Calculated properties

a Si vacancy with added H near the interface of SiO2 on the polar faces of 4H-SiC, 3.2 Å into the 4H-SiC from interface 1, the Si face, (0001), of 4H-SiC against SiO2 by HISS (remark: one site in one model; the defect moves or rebonds away from this site; the same calculation in HSE06 missed its lab check) -> transition level above valence band of 4H-SiC (+1/-1) 1.59 eV